Computed values

## ZnCd₂S₂Se [Cmc2₁, #36]
GLLB-SC results
calculated band gap: 2.32 eV

## IrAsO₄ [C2/c, #15]
MACE-MPA-0 (machine-learned potential) results
lowest optical phonon at the zone centre (negative if imaginary): 28.08 cm⁻¹

## MnPt3O8 [R-3m]
DFT-HSE06 results
largest spin moment on one atom: 3.139 μB
median energy of the optical transitions: 6.969 eV

## VAu6Ni [P4/mmm]
DFT-PBEsol results
formation energy: 0.09 eV/atom

## ScCo2C [P6222], +2.4% uniaxial strain along [1-100], other dimensions held
DFT-r2SCAN results
mean distance to the nearest neighbour: 2.059 Å
shortest distance from Sc to its first shell of neighbours: 2.622 Å
longest distance from Sc to its first shell of neighbours: 2.926 Å

## Ni₅Pd [C2/m, #12], antiferromagnetic order between adjacent (010) planes
SOGGA results
net magnetic moment: 0.00 μB/atom

## V7AlN2 [Fm-3m]
DFT-PBEsol results
volume: 11.8 Å³/atom

## CSe2 [Pbcn], at 6 GPa
rVV10 results
mean electron effective mass: 0.56 m_e